| Compound | Case | Theory | Remark | Result |
|---|---|---|---|---|
| a Si dangling bond (backed by two N and one O) with added Cl near the interface of Si2N2O on Si(001) | 3.5 Å into the amorphous Si2N2O from interface 1 | HISS | one site in one model; the site was built around H, so may be tight; a lower structure may be missing; not checked against measurements | energy of the passivation reaction with respect to free Cl2 molecules, for a Fermi level at the center of the Si bandgap (negative values exothermic) -2.41 eV; reaction energy ΔE of defect + HCl → passivated defect + 1/2 H2 (Fermi level at Si midgap, negative when exothermic) -1.40 eV |
| amorphous phase of In-Ga-Zn-O with 3:2:1 cation stoichiometry | Ga atom (bonded to 5 O; 3.35 Å from the defect) at an O vacancy holding two H (charge 0; as two H on metals; the missing O was bonded to 2 In, 1 Ga and 1 Zn; nearest metals Zn at 1.7 Å, Ga at 2.0 Å, In at 2.8 Å, In at 2.8 Å and In at 3.2 Å) | HSE06 on r²SCAN geometries | such values missed their lab check; a learned potential made the glass; includes a lasting rearrangement of the glass | C_Q (e²qQ/h) of ⁷¹Ga 16.1 MHz |
| (0001) surface of β-Si3N4 terminated by OH (6.0 nm⁻²) and NH (6.0 nm⁻²) | etch step (*N)SiF3 + HF(g) + HF(g) → *NH + HF(g) + SiF4(g) (HF breaking the last Si-N back bond, with a second HF as the proton's relay; once the site has reacted with 2 HF), periodic slab with a lateral area of 1.50 nm² | RPBE//r²SCAN+rVV10 | not checked against measurements; the adsorbed state has already changed a bond; the surface is metastable, as it has a lower form | combined adsorption energy E_ads of both molecules in the pre-reaction complex (negative if favourable) -0.42 eV |
| OH-terminated α-Al2O3(0001) with 15.3 bridging OH nm⁻² | band of the rock of CH3 bonded to Si (mixed with the bend of OH bonded to two Al; the highest in wavenumber of 3 such; 3 modes per cell) at the reacting site before the step O-SiMe3* + AlMe3 → O-AlMe2* + SiMe4 (earlier: SiMe3(NMe2) binds at O-H and loses NMe2 as HNMe2), lateral cell size 1.4 nm² | PBEsol | not checked against measurements | surface-normal component of the infrared intensity per cell 11 km/mol |
| bare RuO2(110) surface | ordered monolayer of the thiol C18H38S (R-SH → RS* + H*, R = octadecyl, H* on a surface anion), 2.55 molecules/nm², 1 per cell | rev-vdW-DF2 | this kind of calculation missed its lab check; r2SCAN+rVV10's magnetism here may be an artefact; such tilts were far too large; without spin, though the layer may be magnetic | tilt angle of the tails relative to the surface normal 64 ° |
| the second intermediate in the aqueous cleavage of the Ge-O bond of Ge(OH)3-OH by H2O2 (keeping its O-O bond) | 3 further explicit waters, etchant at 1 mol/L, associative path; at this point: adduct | ωB97M-V/SMD//B3LYP-D4 | - | Ge(central)–O(leaving) Wiberg index 0.74; net atomic charge of the leaving O from IAO population analysis -0.88 e |
| hydroxylated monoclinic HfO2 (-111) with terminal and bridging OH densities of 2.3 and 2.3 nm⁻² respectively | reaction O-H* + SiH2(NHtBu)2 → O-SiH2(NHtBu)* + tBuNH2 (first ligand exchange), periodic cell with a 1.31 nm² cross section | r²SCAN+rVV10 | this method missed its lab check on barriers; the saddle may be that of another motion | ΔE‡ relative to separated reactants -1.02 eV; reverse barrier from an intermediate 0.19 eV |
| GaAs(110) passivated with one OH group on every outermost Ga and one H atom on every outermost As | band of the antisymmetric Si-C stretch of CH3 bonded to Si (mixed with the rock of CH3 bonded to Si; 2 modes per cell) at the reacting site after the step O-H* + SiMe3(NMe2) → O-SiMe3* + HNMe2, lateral cell size 1.4 nm² | r²SCAN+rVV10 | the product may have lower forms | average length of the stretching bonds 1.868 Å; bond-projected interatomic force constant in Cartesian coordinates 14.7 eV/Å²; participation of the named motion in the band 54 % |